Calculated properties

HSE06 on r2SCAN geometries predicts that an In atom (neighbours O at 2.08, 2.12, 2.12, 2.16 and 2.39 Å; nearest metal Zn at 3.25 Å; 2.48 Å from the defect) at an O vacancy (charge +1; the missing O was bonded to 1 In, 1 Ga and 1 Zn; nearest metals Ga at 1.9 Å, Zn at 2.3 Å, In at 2.5 Å, Zn at 3.2 Å and In at 3.4 Å) in amorphous InGaZnO4 (remark: not checked against measurements; a learned potential made the glass; it may ionize in a larger cell; this method's Ga and In couplings were 30 to 70% too small in two measured radicals; the isotropic part lacks core polarization; this form is never the stable one in HSE06) has an isotropic hyperfine constant A_iso of ¹¹⁵In of 256 MHz, a principal value of A(¹¹⁵In) with the smallest magnitude of 250 MHz, a principal value of A(¹¹⁵In) with the second-largest magnitude of 250 MHz and a ¹¹⁵In A-tensor principal value (largest by absolute value) of 268 MHz.